Computed values

crystal & symmetry & case & method & remark & result & experiment \\
\hline
calcium nitride bromide(11-20) surface & R-3m & 7.3-Å-thick slab & PBE+D4 & - & E$_{vac}$ − E$_{VBM}$ 3.05 eV & - \\
Al$_3$CuNi(11-20) surface & P-3m1 & 6.1-Å-thick slab & LDA & doubtful: it includes the strain energy of another functional's geometry & E$_{surf}$ 1.67 J/m² & - \\
ordered InTe$_{0.5}$Se$_{0.5}$ & Cm & - & PET-MAD-S 1.6+D3(BJ) (machine-learned potential) & - & cell volume per atom 32.5 A^3/atom & - \\
Si$_2$GeO$_6$ & C2 & - & rSCAN & - & effective mass of electrons 0.52 m_e & - \\
SnCdNa$_2$Te$_4$(100) surface & I-42m & 4.1-Å-thick slab & LDA & - & E$_{vac}$ − E$_{VBM}$ 5.51 eV & - \\
Cd2ZnSeTe2 & P3m1 & neutral Te vacancy (next to 1 Cd and 3 Zn), 24-atom cell & PBEsol & - & mean radial shift ⟨Δr⟩ of the defect's first neighbours (negative if inward) -0.064 angstrom; maximum host-atom displacement 1.002 angstrom & - \\
MnCoS2 & P-3m1 & (10-10) surface, 8.5 Å film & PBEsol & - & net magnetization 0.54 Bohr magnetons per atom & - \\
AlAg & R-3m & indium on the silver site (InAg), site fraction 1/16 & LDA & - & density of states within about 0.4 eV of the Fermi energy 0.327 states/eV per atom & - \\
Be$_5$O$_4$S & R3m & neutral vacancy on the beryllium sublattice (VBe) (site 1 of 5), supercell size: 40 atoms, reference: pure elements & PBEsol & - & defect formation energy 3.68 eV & - \\
In2AlP3 & Imm2 & - & PET-OMAD-S (machine-learned potential) & - & cell volume per atom 23.6 A^3/atom & - \\
CuNiRu(110) surface & I4mm & 5.5-Å-thick slab & r²SCAN & - & density of states within about 0.2 eV of the Fermi energy 1.423 states/eV per atom & - \\
Hf3O8 & Cmmm & (010) surface, 11.2 Å film & PBEsol & - & density of states within about 0.2 eV of the Fermi energy 1.203 states/eV per atom & - \\
GaAlAs2 & Pmn21 & (110) surface, 10.8 Å film & PBE+SOC & - & E$_{vac}$ − E$_{VBM}$ 4.88 eV & - \\
Ca3Ag3P2As & P-62m & (10-10) surface, 12.1 Å film & PBEsol & - & E$_{surf}$ 1.07 J/m² & - \\
ZnPS3 & C2/m & sheet, 2 layers & BLYP+D3 & - & effective mass of electrons 0.26 m_e & - \\
Al$_2$Mg & Cmmm & - & r²SCAN+rVV10 & - & density of states within about 0.4 eV of the Fermi energy 0.387 states/eV per atom & - \\
Ta$_5$Zr$_2$C$_7$ & C2/m & neutral vacancy on the carbon sublattice (VC) (site 2 of 4), supercell size: 28 atoms & PBE & - & density of states within about 0.4 eV of the Fermi energy 0.300 states/eV per atom & - \\
ReMo$_3$S$_5$Te$_3$ & Cm & - & PBEsol & doubtful & density of states within about 0.4 eV of the Fermi energy 0.316 states/eV per atom & - \\
WHfC(11-20) surface & P3m1 & 6.2-Å-thick slab & PBEsol & - & density of states within about 0.2 eV of the Fermi energy 0.634 states/eV per atom & - \\
Ba2PbZr2TiO9 & P3m1 & - & PBE & - & formation energy from the elements -2.98 eV/atom & - \\
beta-cobalt(111) surface & - & 10.0-Å-thick slab & PBEsol & - & electron work function 5.20 eV & Co (fcc, Fm-3m): work function 5 eV \\
BiSbSeTe$_2$ & P2$_1$/m & 2D sheet, layer number N = 1 & r²SCAN+D3(BJ) & - & E$_{vac}$ − E$_{VBM}$ 5.30 eV & - \\
Ag$_3$Ta(111) surface & Pm-3m & 7.2-Å-thick slab & PBE & - & density of states within about 0.2 eV of the Fermi energy 1.840 states/eV per atom & - \\
Au$_4$Pd(001) surface & C2/m & 12.0-Å-thick slab & PBEsol & - & density of states within about 0.2 eV of the Fermi energy 0.377 states/eV per atom & - \\